the gas-phase reaction OsCp2 + HF → OsCpF + CpH was studied in ωB97M-V//PBE0-D3(BJ) (remark: not checked against measurements), where its reaction enthalpy at 298 K equals 253.3 kJ/mol, its Gibbs energy of reaction at 298 K and 1 bar equals 235 kJ/mol, its Gibbs energy of reaction at 500 K and 1 bar equals 223 kJ/mol and its Gibbs energy of reaction at 700 K and 1 bar equals 211 kJ/mol.
Within PBEsol ΔSCF on r2SCAN+rVV10 geometries, an O atom (in C4H10AlO; bonded to C and Al, and to Si of the surface) of reacted AlMe2(OiPr) (split into C4H10AlO (on Ni and Si) and CH3 (on Si)) on clean NiSi(010) surface (indexed in Pnma with b as the shortest axis) (coverage 0.44 per nm²) (remark: not checked against measurements; the thin slab distorts; the surface is metastable, as it has a lower form; other products may be lower) is found to have a core-level O 1s binding-energy shift (relative to O bonded to C and Al in gaseous AlMe2(OiPr), after adding the adsorbate-free surface's work function) of 0.42 eV.
A Fe_{i} center in 4H-carborundum (4H polytype, charge 0, spin 1, about C3v symmetry, nucleus: Si with 4 C at 1.85 to 2.05 Å and 1 Fe at 2.21 Å, 2.21 Å from the atom with the most spin, mean of 3 alike) was studied in PBEsol on HSE06 geometries (remark: the isotropic part lacks core polarization), where its isotropic ²⁹Si hyperfine coupling a equals 8.84 MHz and its axial ²⁹Si hyperfine coupling b (A∥ = a + 2b) equals -1.58 MHz.
Off-center F on the Al site in zirconium trialuminide (space group I4/mmm) (the 4c Al site, D023 structure) was studied in RPBE + defect scattering theory (remark: not checked against measurements), where its residual resistivity in the dilute limit (averaged over directions) equals 38.8 μΩ cm per at.%.
Within DFT (r2SCAN), rhombohedral (R3m) InGaZnO4 in which 6.25% of the Ga is replaced by Ge ([Ge] = 7.7×10²⁰ cm⁻³) (crystal with Ga and Zn in separate layers, periodic array of neutral dopants, at the undoped r2SCAN lattice, no spin-orbit coupling) (remark: not checked against measurements) is found to have a Fermi level above the conduction band edge (undoped host with as many electrons in jellium) of 1.003 eV.
Within RPA@r2SCAN on r2SCAN+rVV10 geometries, the 180° domain wall on (100) in polar orthorhombic (Pca21) HfO2 (with the tetragonal pattern reversed and the polar layers in register) (remark: not checked against measurements; in a short cell, with convergence untested) is found to have a wall energy of 282 mJ/m² and a barrier for the whole wall to move one step (with oxygen crossing the cation plane) of 36.0 mJ/m².
the reaction SiH* → H* + Si* on Rh(111) precovered with 7.0 SiCl per nm² (1.01 nm² cell) was studied in RPBE//rev-vdW-DF2 (remark: not checked against measurements), where its reaction energy (each species adsorbed separately) equals 0.21 eV.
Within PBE0-D3(BJ), the gas-phase reaction GaMe2(NEt2) → GaMe2(NHEt) + C2H4 is found to have a magnitude of the transition state's imaginary frequency of 1044 cm-1, a C-H distance in the transition state (breaking bond) of 1.678 Å, a N-C distance in the transition state (breaking bond) of 1.528 Å and a N-H distance in the transition state (forming bond) of 1.159 Å.
The reaction Si-O + HCl → Si-Cl + H-O of one molecule with one Si-O bond in organosilicate glass (SiCOH) with one methyl group to each Si (modelled as Si22C22O33H66) (at one 1.61 Å bond picked as typical, with the attacked Si bonded to 3 O and 1 C, and the leaving O to 2 Si at an angle of 149° to the bond) was studied in r2SCAN+rVV10 (remark: the glass is a bond-switching model; rough, as the saddle's unstable mode wasn't resolved), where its zero-point correction to the transition-state energy (relative to the free gas and the empty glass) equals 0.12 eV.
Within r2SCAN ΔSCF on r2SCAN+rVV10 geometries, a Cl atom (bonded to Ta; Cl-Ta 2.36 Å) of intact adsorbed TaCl5 on clean α-Al2O3(0001) (coverage 0.73 per nm²) (remark: not checked against measurements) is found to have a core-level Cl 2p3/2 binding-energy shift (relative to Cl bonded to Ta in gaseous TaCl5, 2.32 Å from its heavy neighbour) of -2.13 eV, an initial-state part of the Cl 2p3/2 shift (relative to Cl bonded to Ta in gaseous TaCl5, 2.32 Å from its heavy neighbour) of -1.05 eV and a final-state (screening) part of the Cl 2p3/2 shift (relative to Cl bonded to Ta in gaseous TaCl5, 2.32 Å from its heavy neighbour) of -1.08 eV.
an O vacancy near the interface of amorphous HfO2 on one-layer WSe2 (6.3 Å into the amorphous HfO2 from interface 2, at a site bonded to 3 Hf, Fermi level at the VBM of monolayer WSe2, against O2 molecules) was studied in r2SCAN+rVV10 (remark: one site in one model; not checked against measurements), where its formation energy (charge +1) equals 5.86 eV and its formation energy (charge 0) equals 6.99 eV.
A C_{F} center in α-aluminum trifluoride was studied in hybrid DFT (HSE06), where its distance from the C atom to its nearest neighbour, F (charge +3) equals 1.24 Å, its displacement of the C atom from the lattice site (charge +3) equals 1.77 Å, its distance from the C atom to its nearest neighbour, F (charge +2) equals 1.39 Å, its displacement of the C atom from the lattice site (charge +2) equals 1.58 Å, its distance from the C atom to its nearest neighbour, F (charge +1) equals 1.34 Å and its displacement of the C atom from the lattice site (charge +1) equals 0.57 Å.
hafnium(III) iodide (space group P63/mcm) (r2SCAN structure) was studied in r2SCAN + Boltzmann transport with a constant mean free path (remark: this method missed its lab check; without dispersion, so weakly bound layers or chains may lie too far apart; so anisotropic that a polycrystal's value can lie far from the mean), where its ordinary weak-field Hall coefficient at 295 K (negative if electron-like) (field along a) equals -21.3 ×10⁻¹⁰ m³/C, its ordinary weak-field Hall coefficient at 295 K (negative if electron-like) (field along c) equals -252 ×10⁻¹⁰ m³/C and its ordinary weak-field Hall coefficient at 295 K (negative if electron-like) (averaged over directions) equals -98.3 ×10⁻¹⁰ m³/C.
Within PBE0-D3(BJ)/SMD//B3LYP-D4, the aqueous reaction H2O + H14Si9 (SMILES [SiH2]1[SiH]2[SiH2][SiH]3[SiH2][SiH]1[SiH2][SiH]3[SiH2]2) → H16OSi9 (SMILES O[SiH]1[SiH2][SiH]2[SiH2][SiH2][SiH2][SiH]([SiH2]1)[SiH2]2) (undissociated molecules at 1 mol/L in pure water, no explicit solvent) (remark: checked against only a few measurements) is found to have a Gibbs energy of reaction at 25 °C of -25.1 kJ/mol.
Mo-site Ru in free-standing 2H-MoSe2 single layer was studied in hybrid DFT (HSE06) (remark: a hybrid suits the metal reservoir poorly; a lower bound, as the guest's own compounds aren't counted; not checked against measurements), where its formation energy when neutral (Mo-rich, with Ru from hcp Ru) equals 2.10 eV and its formation energy when neutral (Se-rich, with Ru from hcp Ru) equals -0.21 eV.
Within r2SCAN-D4//ωB97X-D3(BJ), the gas-phase dissociative ionization e⁻ + NHSiMe3 → (CH3)3SiN + H⁺ + 2 e⁻ (parent molecule: trimethylsilylaminyl radical) (remark: not checked against measurements) is found to have a thermochemical threshold energy at 0 K of 17.67 eV.
Within ωB97M-V//ωB97X-D3(BJ), the reaction AlH3(AsH3)(g) + e⁻ → AlH2(AsH3)(g) + H⁻(g) (remark: not checked against measurements) is found to have a thermochemical threshold energy at 0 K of 2.92 eV.
Within r2SCAN on HSE06 geometries, a Va_{Zn}-Hf_{In} pair in indium gallium zinc oxide (space group P2/m) (Ga and Zn ordered in rows, charge 0, spin 1/2, on the In site with 6 O at a mean 2.19 Å, about C1 symmetry, nucleus: Hf with 7 O at 2.00 to 2.44 Å, part of the defect, 4.31 Å from the atom with the most spin) (remark: this charge is never the stable one; the isotropic part lacks core polarization) is found to have an isotropic ¹⁷⁷Hf hyperfine coupling a of -0.91 MHz and an axial ¹⁷⁷Hf hyperfine coupling b (A∥ = a + 2b) of 0.13 MHz.
Within r2SCAN ΔSCF on r2SCAN+rVV10 geometries, a surface Si atom (bonded to 3 Co and Si, and to N of the adsorbate; 0.1 Å above the adsorbate-free surface's top heavy atom) beside intact adsorbed HfCp(NMe2)3 on clean CoSi2(111) surface with Si–Co–Si trilayer termination (coverage 0.91 per nm²) (remark: its lab check passed, but had no case like this) is found to have a core-level Si 2p3/2 binding energy (from the Fermi level, calibrated to one measured line) of 99.38 eV, a core-level Si 2p3/2 binding-energy shift (relative to the substrate's own line) of -0.01 eV, an initial-state part of the Si 2p3/2 shift (relative to the substrate's own line) of -0.03 eV and a final-state (screening) part of the Si 2p3/2 shift (relative to the substrate's own line) of 0.02 eV.
Within DD-PBE0 on HSE06 geometries, a Va_{O} center in beta-gallia (charge +1, spin 1/2, on the O site with 3 Ga at a mean 1.91 Å, about Cs symmetry, nucleus: Ga with 5 O at 1.90 to 2.03 Å, 3.49 Å from the atom with the most spin, mean of 2 alike) (remark: this charge is never the stable one) is found to have a quadrupole coupling eQVzz/h of ⁶⁹Ga of 28.7 MHz and a net spin on the atom (in its Voronoi cell) of 0.070 electrons.
Within optB88-vdW//r2SCAN+rVV10, the reaction TaCl5 → TaCl4* + Cl* at a full inhibitor layer of butanethiol (bound by BuSH → C4H9* + S* + ½ H2; 2.7 per nm²) on bare W(110) surface (1.48 nm² cell) (remark: not checked against measurements; the inhibitors move aside, over an unknown barrier; the top may be a constrained point on the way into the layer) is found to have a transition-state energy (relative to the separated reactants) of -0.53 eV.
A Cu_{Al} center in rhombohedral lanthanum aluminum oxide (space group R-3c) (in its lowest form at each charge) was studied in DFT (r2SCAN) (remark: rough, as the host's stress is far from linear; not checked against measurements), where its pressure coefficient of the transition level's height above the valence band (-1/-2) equals 36 meV/GPa and its pressure coefficient of the transition level's depth below the conduction band (-1/-2) equals -42 meV/GPa.
Within ωB97M-V//ωB97X-D3(BJ), the gas-phase dissociation ZrMeCl → ZrCl + CH3 (remark: not checked against measurements; a ground state's spin is unsure) is found to have a bond dissociation energy at 0 K of 3.12 eV.
Ta(NtBu)(NEt2)3 adsorbed on hydroxylated bixbyite Y2O3(111), with 3.1 bridging OH per nm² (coverage 0.52 per nm², intact) was studied in r2SCAN+rVV10, where its shortest bond from adsorbate H to surface Y equals 2.72 Å, its shortest hydrogen bond (O-H···N, from the surface's H to the acceptor) equals 2.15 Å and its largest change in Ta-N bond length on adsorption equals 0.019 Å.
Within r2SCAN with spin–orbit coupling + Boltzmann transport with a constant mean free path, HfNi2Si2 (space group I4/mmm) (r2SCAN structure) (remark: the same calculation in r2SCAN missed its lab check) is found to have an apparent carrier density from the size of the mean Hall coefficient at 295 K of 8.40 ×10²² cm⁻³ and a Hall mobility at 295 K per nm of mean free path of 0.759 cm²/(V s).
The etch step (*O)2SiF2 + HF(g) → (*O)SiF3 + *OH (HF breaking the Si-O back bond) on a-SiO2 surface, OH coverage 4.1 nm⁻² (at a site where one Si atom starts bonded to F at 1.58, F at 1.58, O at 1.59, O at 1.61 Å, 1.45 nm² cell) was studied in HSE06-D3(BJ)//r2SCAN+rVV10 (remark: not checked against measurements; one patch of a glass that a learned potential made; one site of one small amorphous model; the surface is metastable, as it has a lower form), where its adsorption energy before reaction (negative if bound) equals -0.25 eV, its reaction energy (from the separated reactants to the product) equals -0.27 eV and its reaction energy (from the separated reactants to the product, at the best site found) equals -0.51 eV.
P at the Cu/SiO2 coincidence phase boundary, (111) plane of Cu against the O-terminated (0001) plane of α-quartz SiO2 (one solute atom per 0.66 nm², matched at 4:1 surface cells, rotated by 0°, SiO2 strained by 2.8% and 2.8%) was studied in DFT (PBEsol) (remark: not checked against measurements; an idealized interface, with no sites tried inside the SiO2), where its segregation energy from a substitutional site in bulk Cu (negative if bound) (most stable site) equals -1.03 eV.
Within DFT (r2SCAN), a Va_{O}-Si_{La} pair in hexagonal lanthanum(III) oxide (in its lowest form at each charge) (remark: not checked against measurements) is found to have a relaxation volume (charge +2, Fermi level at the valence band top) of -0.5 Å³ and a relaxation volume (charge +2, Fermi level at the conduction band bottom) of 0.1 Å³.
Within PBEsol + Landauer transport, Zn substituting for Al at the Σ5 (210)[001] symmetric tilt grain boundary in L12 Al3Sc (0.89 solute atoms per nm²) (remark: the same calculation in r2SCAN missed its lab check on pure metals' clean boundaries; may not be converged) is found to have a specific resistance added to the clean boundary's of 0.12 fΩ m², a specific resistance of 1.60 fΩ m², a mean electron reflection probability of 48.0 % and a Landauer conductance per area of 0.3008 ×10¹⁵ S/m².
B1-phase Al0.67Sc0.33N with Y occupying 8.33% of cation sites (stress-free, one quasi-random Al28Sc16Y4N48 cell) was studied in r2SCAN+rVV10, where its mean Bader charge of Al equals 2.51 e, its mean Bader charge of Sc equals 1.89 e, its mean Bader charge of Y equals 1.96 e and its mean Bader charge of N equals -2.26 e.
Within rev-vdW-DF2, Ru(acac)3 adsorbed on Ru(0001) precovered with 0.6 acac per nm² (1.59 nm² cell, acac: acetylacetonate) is found to have a shortest bond from adsorbate Ru to surface Ru of 3.11 Å, a shortest bond from adsorbate C to surface Ru of 2.16 Å, a shortest bond from adsorbate O to surface Ru of 2.02 Å, a longest C-C bond length within the adsorbate of 1.52 Å, a longest Ru-O bond length within the adsorbate of 2.10 Å and a longest C-O bond length within the adsorbate of 1.42 Å.
The 12 O atoms (those within 4 Å of the defect) at an O vacancy holding one H (charge +1; as H on metal; the missing O was bonded to 1 In, 1 Ga and 1 Zn; nearest metals Ga at 2.0 Å, Zn at 2.0 Å, In at 2.2 Å, In at 3.2 Å and In at 3.3 Å) in amorphous 4:2:3 indium-gallium-zinc oxide was studied in DFT (r2SCAN) (remark: not checked against measurements; a learned potential made the glass; includes a lasting rearrangement of the glass; without the cell's charged background, about 0.2 eV higher per unit of positive charge), where its mean initial-state O 1s binding-energy shift (relative to the same atoms without the defect) equals 0.18 eV.